## Br-covered Si(111) at 3.9 Br atoms/nm², starting from the clean (2×2) reconstruction with adatoms and rest atoms, reaction HBr(g) → Br(surface) + 1/2 H2(g), 1.53 nm² cell
rev-vdW-DF2//r²SCAN+rVV10 results
remark: r2SCAN+rVV10 missed its lab check on metals
integral reaction energy at this coverage, averaged from zero coverage: -1.77 eV

## platinum (Fm-3m), substitutional Os on the Pt site at the 1/2⟨110⟩ 60° dislocation, Burgers vector 1/2⟨110⟩, line along ⟨110⟩, glide plane (111), one defect per 8.3 Å of line
GGA-PBEsol results
Os nearest-neighbour distance in bulk: 2.73 Å
Lowdin charge of Os, bulk: 0.18 e

## aluminium (Fm-3m), vacancy-mediated calcium diffusion, on Al's site, paired with a vacancy of Al
r²SCAN results
magnetic moment of Ca in the lowest-energy state: 0 Bohr magnetons
ΔV_rel (ground state): 13.1 Å^3
nearest calcium-aluminum separation in the lowest-energy state: 2.89 Å

## adsorbate-free β-Si3N4(0001), reaction WF5* → WF4* + F* (further dissociation; following WF6 → WF5* + F*; the grafted W is bonded to three N of the surface), 1.50 nm² cell
rev-vdW-DF2//r²SCAN+rVV10 results
remark: not checked against measurements; the starting surface has a lower form
ΔE_rxn: -1.91 eV
reaction energy to the product, at the best site found: -2.07 eV